Calculated properties

RbKBr2F2 (space group #67), 2 + 2 superlattice by r²SCAN → me* 1.24 m0
LuY (space group #187), 3 + 3 superlattice by HSE → E_f 0.00 eV atom⁻¹
ordered ZrSi0.5Ge0.5 (space group #26), 1 + 1 superlattice by GGA-PBEsol → V/N 17.8 Å3/atom
Ni3Cu3Rh2 (space group #47), 1 + 1 superlattice by r²SCAN (remark: doubtful: it includes the strain energy of another functional's geometry) → E_f 0.07 eV atom⁻¹
Mn4NbTaHf2 (space group #123), 1 + 1 superlattice by SCAN → magnetization M 0.11 μ_B/atom
Cu2PtAg (space group #13), 4 + 4 superlattice by PET-OMat-S (machine-learned potential) → E_f -0.01 eV atom⁻¹
MoV2Mn (space group #71) by r²SCAN → crystallographic density Dx 8.018 g/cm³, average nearest-neighbor distance 2.532 angstrom, length of lattice vector a 2.968 angstrom, lattice parameter b 4.255 angstrom, c 8.290 angstrom, mean interatomic distance between manganese and its 14 nearest neighbouring atoms 2.741 angstrom
Ga2Al2WCrTi4 (space group #6), 4 + 4 superlattice by PET-OMat-S (machine-learned potential) → VRH shear modulus G 54.36 GPa, Young's modulus E in the Hill approximation 140.7 GPa, isotropic Poisson ratio (VRH) 0.294, longitudinal wave velocity of the polycrystalline aggregate 5.384 km s⁻¹, polycrystalline shear wave velocity 2.907 km s⁻¹, θD^el 383.2 K
RuWHf4 (space group #123) by MACE-MPA-0 (machine-learned potential) → VRH shear modulus G 41.87 GPa, Young's modulus E in the Hill approximation 114.0 GPa, C11 206.6 GPa, C12 113.9 GPa, C13 104.4 GPa, C33 178.1 GPa
Al2AuAg (space group #2), 2 + 2 superlattice by HSE → computed band gap Eg 0.00 eV
PbAt2, isolated sheet, two layers, turned 180°, At over At by HSE → E_vac − E_CBM 3.71 eV
Nb2Hf2C2SeS (space group #187), 1 + 1 superlattice by r²SCAN → computed band gap Eg 0.00 eV